Computed values

Within harmonic transition-state theory on r²SCAN+rVV10//rev-vdW-DF2, the reaction RuCl2(CO)3* + Si* → RuCl(CO)3* + SiCl* on Ru(0001) (remark: the same calculation in rev-vdW-DF2 missed its lab check on barriers; only an estimate, as no saddle converged; further bonds break past the saddle) is found to have a common logarithm of the rate constant of the forward reaction in s⁻¹ per site, at 200 °C and unit coverages of 6.7, a common logarithm of the rate constant of the forward reaction in s⁻¹ per site, at 300 °C and unit coverages of 7.6, a common logarithm of the rate constant of the forward reaction in s⁻¹ per site, at 400 °C and unit coverages of 8.3 and a 300 °C reverse rate constant per site at unit coverages, log10(k/s⁻¹) of 3.2. Within harmonic transition-state theory on r²SCAN+rVV10//rev-vdW-DF2, Mo(CH2CHCHCH2)2(CH2CHCCH2)* → Mo(CH2CHCHCH2)2* + CH2CHCCH2* on Mo(110) (remark: the same calculation in rev-vdW-DF2 missed its lab check on barriers; only an estimate, as no saddle converged; further bonds break past the saddle) is found to have a decadic logarithm of the forward rate coefficient in s⁻¹ at 200 °C of 8.3, a decadic logarithm of the forward rate coefficient in s⁻¹ at 300 °C of 9.0, a decadic logarithm of the forward rate coefficient in s⁻¹ at 400 °C of 9.5 and a 300 °C reverse rate constant per site at unit coverages, log10(k/s⁻¹) of 1.4.